* non-crystalline InGaZnO4 formed by cooling at 3 kelvin per picosecond, Ga atom (bonded to 4 O; 3.51 Å from the defect) at an O vacancy holding two H (charge +2; as one H on metal and a hydroxyl; the missing O was bonded to 1 In, 1 Ga and 2 Zn; nearest metals Ga at 1.9 Å, Zn at 2.1 Å, Zn at 2.5 Å, In at 2.6 Å and Ga at 3.5 Å): r²SCAN (remark: such values missed their lab check; a learned potential made the glass; includes a lasting rearrangement of the glass) ⁷¹Ga quadrupolar coupling constant C_Q 8.9 MHz, quadrupolar asymmetry 0.48
* a-InGaZnO (In:Ga:Zn = 2:2:1), Ga atom (bonded to 4 O at 1.82 to 1.88 Å), defect-free, quenched sample 1: r²SCAN with semicore states (remark: such values missed their lab check; a learned potential made the glass) ⁷¹Ga quadrupolar coupling constant C_Q 13.4 MHz
* a-InGaZnO (In:Ga:Zn = 2:1:1), Ga atom (bonded to 4 O at 1.80 to 1.90 Å), defect-free, quenched sample 5: HSE06 on r²SCAN geometries (remark: such values missed their lab check; a learned potential made the glass) ⁷¹Ga quadrupolar coupling constant C_Q 26.0 MHz
* a-InGaZnO (In:Ga:Zn = 3:1:1), Ga atom (bonded to 4 O at 1.82 to 1.87 Å), defect-free, quenched sample 3: LAK on r²SCAN geometries (remark: such values missed their lab check; a learned potential made the glass) ⁷¹Ga quadrupolar coupling constant C_Q -11.5 MHz
* a-InGaZnO (In:Ga:Zn = 1:3:6), Ga atom (bonded to 4 O; 3.49 Å from the defect) at an O vacancy holding one H (charge +1; as H on metal; the missing O was bonded to 2 Ga and 2 Zn; nearest metals Ga at 1.8 Å, Ga at 2.3 Å, Zn at 2.3 Å, Zn at 2.5 Å and Zn at 3.2 Å): r²SCAN (remark: such values missed their lab check; a learned potential made the glass) ⁷¹Ga quadrupolar coupling constant C_Q -16.4 MHz, quadrupolar asymmetry 0.54
* a-InGaZnO (In:Ga:Zn = 2:3:1), Ga atom (bonded to 4 O; 3.25 Å from the defect) at interstitial H (charge -1; as a hydroxyl; nearest metals Zn at 2.5 Å, Ga at 2.5 Å, Ga at 2.6 Å, Ga at 2.8 Å and Ga at 3.2 Å): LAK on r²SCAN geometries (remark: such values missed their lab check; a learned potential made the glass; metals trap two of the electrons, and in HSE06 such forms are almost never as stable as charge +1) ⁷¹Ga quadrupolar coupling constant C_Q -17.9 MHz
* a-Ga2O3, Ga atom (bonded to 5 O; to 4 O without the defect; 2.42 Å from the defect) at interstitial H (charge -1; as a hydroxyl; nearest metals Ga at 2.4 Å, Ga at 2.4 Å, Ga at 2.5 Å, Ga at 2.8 Å and Ga at 3.2 Å): LAK on r²SCAN geometries (remark: such values missed their lab check; a learned potential made the glass; metals trap two of the electrons, and in HSE06 such forms are almost never as stable as charge +1; includes a lasting rearrangement of the glass) ⁷¹Ga quadrupolar coupling constant C_Q 22.7 MHz
* amorphous Ga-Zn mixed oxide with a molar Ga-to-Zn ratio of 2:1, Ga atom (bonded to 4 O; 3.73 Å from the defect) at an O vacancy holding two H (charge 0; as two H on metals; the missing O was bonded to 3 Ga; nearest metals Ga at 1.6 Å, Ga at 2.2 Å, Ga at 3.1 Å, Zn at 3.2 Å and Ga at 3.3 Å): LAK on r²SCAN geometries (remark: such values missed their lab check; a learned potential made the glass) ⁷¹Ga quadrupolar coupling constant C_Q 23.1 MHz
* amorphous In-Ga mixed oxide with a molar In-to-Ga ratio of 1:5, Ga atom (bonded to 5 O; 3.88 Å from the defect) at interstitial H (charge -1; as H on metal; nearest metals Ga at 1.7 Å, In at 2.0 Å, Ga at 3.1 Å, Ga at 3.2 Å and Ga at 3.2 Å): HSE06 on r²SCAN geometries (remark: such values missed their lab check; a learned potential made the glass; usually not the lowest form at this charge; includes a lasting rearrangement of the glass) ⁷¹Ga quadrupolar coupling constant C_Q 21.3 MHz
* a-InGaZnO (In:Ga:Zn = 1:1:4), Ga atom (bonded to 5 O; 3.61 Å from the defect) at interstitial H (charge -1; as H on metal; nearest metals Zn at 1.7 Å, In at 1.8 Å, Zn at 2.6 Å, Ga at 3.2 Å and Zn at 3.2 Å): r²SCAN (remark: such values missed their lab check; a learned potential made the glass; usually not the lowest form at this charge) ⁷¹Ga quadrupolar coupling constant C_Q 25.0 MHz, quadrupolar asymmetry 0.49
* amorphous In-Ga mixed oxide with a molar In-to-Ga ratio of 1:2, Ga atom (bonded to 5 O; 2.44 Å from the defect) at an O vacancy holding two H (charge +2; as one H on metal and a hydroxyl; the missing O was bonded to 4 Ga; nearest metals Ga at 1.8 Å, Ga at 2.0 Å, Ga at 2.2 Å, Ga at 2.2 Å and Ga at 3.3 Å): r²SCAN (remark: such values missed their lab check; a learned potential made the glass) ⁷¹Ga quadrupolar coupling constant C_Q 18.5 MHz, quadrupolar asymmetry 0.39
* a-InGaZnO (In:Ga:Zn = 1:3:2), Ga atom (bonded to 6 O; to 4 O without the defect; 3.80 Å from the defect) at interstitial H (charge -1; as H on metal; nearest metals In at 1.7 Å, Zn at 1.9 Å, Ga at 2.3 Å, Ga at 2.9 Å and In at 3.3 Å): r²SCAN (remark: such values missed their lab check; a learned potential made the glass; usually not the lowest form at this charge) ⁷¹Ga quadrupolar coupling constant C_Q 26.1 MHz, quadrupolar asymmetry 0.76
* a-InGaZnO (In:Ga:Zn = 1:2:1), Ga atom (with a share of the trapped electrons; neighbours O at 1.88, 1.90 and 1.94 Å; nearest metal Ga at 2.52 Å; 1.66 Å from the defect) at an O vacancy (charge 0; the missing O was bonded to 3 Ga; nearest metals Ga at 1.5 Å, Ga at 1.7 Å, Ga at 2.6 Å, Ga at 3.4 Å and Zn at 3.4 Å): r²SCAN (remark: such values missed their lab check; a learned potential made the glass) ⁷¹Ga quadrupolar coupling constant C_Q -21.2 MHz, quadrupolar asymmetry 0.66
* a-InGaZnO (In:Ga:Zn = 1:1:2), Ga atom (bonded to 4 O; 3.84 Å from the defect) at an O vacancy holding one H (charge -1; as H on metal; the missing O was bonded to 1 Ga and 2 Zn; nearest metals Zn at 1.6 Å, Zn at 1.9 Å, Ga at 2.0 Å, Zn at 2.9 Å and Ga at 3.3 Å): HSE06 on r²SCAN geometries (remark: such values missed their lab check; a learned potential made the glass; it may ionize in a larger cell; metals trap two of the electrons, and in HSE06 such forms are almost never as stable as charge +1; the sign means little, as η is near 1) ⁷¹Ga quadrupolar coupling constant C_Q 22.7 MHz
* a-InGaZnO (In:Ga:Zn = 1:4:1), Ga atom (bonded to 4 O at 1.82 to 1.93 Å), defect-free, quenched sample 2: LAK on r²SCAN geometries (remark: such values missed their lab check; a learned potential made the glass; the sign means little, as η is near 1) ⁷¹Ga quadrupolar coupling constant C_Q -22.6 MHz
* a-InGaZnO (In:Ga:Zn = 4:1:1), Ga atom (bonded to 5 O; 3.59 Å from the defect) at interstitial H (charge +1; as a hydroxyl; nearest metals In at 2.3 Å, In at 2.6 Å, Zn at 2.6 Å, In at 2.6 Å and In at 2.8 Å): HSE06 on r²SCAN geometries (remark: such values missed their lab check; a learned potential made the glass) ⁷¹Ga quadrupolar coupling constant C_Q 6.5 MHz
* a-InGaZnO (In:Ga:Zn = 3:2:1), Ga atom (bonded to 4 O at 1.83 to 1.88 Å), defect-free, quenched sample 1: LAK on r²SCAN geometries (remark: such values missed their lab check; a learned potential made the glass) ⁷¹Ga quadrupolar coupling constant C_Q 17.7 MHz
* a-InGaZnO (In:Ga:Zn = 3:1:2), Ga atom (bonded to 4 O at 1.80 to 1.88 Å), defect-free, quenched sample 3: LAK on r²SCAN geometries (remark: such values missed their lab check; a learned potential made the glass) ⁷¹Ga quadrupolar coupling constant C_Q 10.6 MHz
* amorphous Ga-Zn oxide (Ga:Zn = 5:1), Ga atom (bonded to 5 O at 1.87 to 1.99 Å), defect-free, quenched sample 2: HSE06 on r²SCAN geometries (remark: such values missed their lab check; a learned potential made the glass) ⁷¹Ga quadrupolar coupling constant C_Q -14.3 MHz
* amorphous In-Ga mixed oxide with a molar In-to-Ga ratio of 1:1, Ga atom (bonded to 4 O at 1.85 to 1.94 Å), defect-free, quenched sample 1: HSE06 on r²SCAN geometries (remark: such values missed their lab check; a learned potential made the glass; the sign means little, as η is near 1) ⁷¹Ga quadrupolar coupling constant C_Q 11.6 MHz
* amorphous In-Ga-Zn oxide (In:Ga:Zn = 5:1:6), Ga atom (bonded to 4 O; 3.29 Å from the defect) at an O vacancy holding one H (charge -1; as H on metal; the missing O was bonded to 4 In; nearest metals In at 1.7 Å, In at 2.2 Å, In at 2.3 Å, In at 2.6 Å and In at 3.7 Å): r²SCAN (remark: such values missed their lab check; a learned potential made the glass; it may ionize in a larger cell; metals trap two of the electrons, and in HSE06 such forms are almost never as stable as charge +1) ⁷¹Ga quadrupolar coupling constant C_Q 13.8 MHz, quadrupolar asymmetry 0.11